Calculated properties

gaseous Co(MeCp)(C4H6), name: (butadiene)(methylcyclopentadienyl)cobalt | binary-encounter-Bethe (BEB) theory on Hartree-Fock orbitals with an ωB97M-V threshold (remark: not checked against measurements; its ionization threshold is unsure) | maximum total electron ionization cross section σ_max 25.2 Å² | energy of the electron-impact ionisation cross-section maximum 83 eV
WSSe (Se-W-S upward) atop WSSe (S-W-Se upward) in the stacking halfway from AbA BcB to AbA CaC, at 2 GPa vertical pressure, sites listed from the bottom up, capitals for anions | optB86b-vdW (remark: not checked against measurements; sensitive to the choice of valence shells) | ΔE (ΔH under pressure) vs. AbA BcB stacking 25.73 meV per unit cell | interlayer distance between facing atomic planes 3.137 Å
Al3Sc [Pm-3m], L12 structure, P = 8 GPa held constant, [111] uniaxial tension, other stresses relaxed, stress and strain zeroed at the hydrostatic state | DFT-PBEsol | tensile Cauchy stress σ at a strain of 1% 2.38 GPa | tensile Cauchy stress σ at a strain of 2.5% 5.62 GPa | tensile Cauchy stress σ at a strain of 5% 10.3 GPa | tensile Cauchy stress σ at a strain of 7.5% 14.1 GPa | tensile Cauchy stress σ at a strain of 10% 17.4 GPa | tensile Cauchy stress σ at a strain of 12.5% 20.1 GPa
gaseous SiH3I, name: iodosilane | binary-encounter-Bethe (BEB) theory on G0W0 levels//ωB97X-D3(BJ) (remark: not checked against measurements) | total electron impact ionisation cross-section at 100 eV 9.09 Å² | total electron impact ionisation cross-section at 200 eV 6.57 Å² | total electron impact ionisation cross-section at 500 eV 3.58 Å² | total electron impact ionisation cross-section at 1000 eV 2.11 Å²
c-In2O3, defect pair of a N-on-O substitution and a Mg-on-In substitution, charge +2, spin 1, on the In site with 6 O at a mean 2.19 Å, about C1 symmetry, nucleus: In with 5 O at 2.10 to 2.17 Å, 3.47 Å from the atom with the most spin | PBEsol on HSE06 geometries (remark: the isotropic part lacks core polarization) | isotropic hyperfine coupling constant a_iso for ¹¹⁵In 17.6 MHz | anisotropic ¹¹⁵In hyperfine interaction constant b (A∥ = a + 2b) 2.48 MHz
Hf(cyclo[CCHCHCHCH])CpCl2 adsorbed on Si-terminated HfSi(210) (axes b < c < a) | rev-vdW-DF2 (remark: this method missed its lab check; an adsorbate's ring lies on the surface, and has nearly left its metal) | E_form using solid Hf and CH4, HCl and H2 gases as references 4.95 eV
H diffusion along the coincidence interface of Mo(110) with TiN(001), near-coincidence 12:10 cell, rotated through 26.2°, TiN layer under -1.9% and -4.1% in-plane strain | DFT-PBEsol (remark: the same calculation in r2SCAN missed its lab check; an idealized interface) | activation energy for migration of interstitial H along [-111] 0.59 eV | activation energy for migration of interstitial H along [1-12] 0.59 eV
HfZrO4 [Pc], C on O's site next to La on Hf's site, polar orthorhombic phase, Hf and Zr in alternate (001) planes, charge 0, spin 1/2, on the O site with 2 Hf and 2 Zr at a mean 2.19 Å, about C1 symmetry, nucleus: La with 7 O at 2.29 to 2.79 Å and 1 C at 2.58 Å, part of the defect, 2.58 Å from the atom with the most spin | PBEsol on HSE06 geometries (remark: this charge is never the stable one; the isotropic part lacks core polarization) | A_iso(¹³⁹La) -14.2 MHz | lanthanum-139 axial hyperfine parameter b (with A∥ = a + 2b) 7.32 MHz
BN [F-43m], C on N's site next to a vacancy of B, charge 0, C3v symmetry, atom: the defect's C, with 3 B as neighbours | HSE06 at r2SCAN's lattice | largest wavenumber from the one-atom partial Hessian (rest of the lattice frozen) 980 cm^-1
AlN, defect pair of a Mg-on-Al substitution and a Li-on-Al substitution, lowest formation energy configuration for each q | hybrid DFT (HSE06) (remark: the spin is unsure; its two charges lie on unlike sites or axes; not checked against measurements) | ε(0/-1) − E_VBM at ΔV/V = -1.5% (hydrostatic) 0.914 eV | ε(0/-1) − E_VBM at ΔV/V = +1.5% (hydrostatic) 0.919 eV | (0/-1) charge transition level above the VBM at -2% biaxial strain in the (001) plane 1.105 eV | (0/-1) charge transition level above the VBM at +2% biaxial strain in the (001) plane 0.743 eV | thermodynamic transition level (0/-1) relative to the valence band maximum, uniaxial stress along [100] giving -1% strain, energetically preferred orientation 0.942 eV | thermodynamic transition level (0/-1) relative to the valence band maximum, uniaxial stress along [100] giving +1% strain, energetically preferred orientation 0.863 eV
TiSi2 [Fddd], free-standing 1.24 nm thick (111) film, with a the shortest axis and c the longest, 20 atomic layers, both faces Si-terminated and cut 0.28 Å above the next Si layer, with 4.4 O atoms/nm² adsorbed in an ordered layer on the top face | RPBE on rescaled r2SCAN geometries (remark: this method missed its lab check on elements' work functions; partly reconstructed from the ideal cut) | average work function of the top and bottom surfaces 4.95 eV
aqueous [Cr(C2H7O7P2)(H2O)5]²⁺ ion, octahedral, quartet, ligand bound by 1 phosphoryl O, protonated at alcohol O and phosphoryl O ×3; ligand, in any protonation state: 1-hydroxyethane-1,1-diphosphonate | ωB97M-V/SMD//B3LYP-D4 with 12 explicit outer waters | sum of IAO charges on the outer-shell water molecules 0.73 e